DFT results

* Cs2HfP2 (Ibam): HSE06 computed VBM–CBM gap 1.35 eV
* Bi₂Ni₅O₁₂ (C2/m): r²SCAN+rVV10 density 6.91 g/cm3, cohesive energy per atom 4.46 eV atom⁻¹